Calculated properties

Calculations on Nb9VO25 (space group I-4) with DFT-r2SCAN yield a calculated density of 4.49 g/cc.
Calculations on ZnInTiF6 (space group C2/c) with r2SCAN+U yield a calculated density of 3.81 g/cc.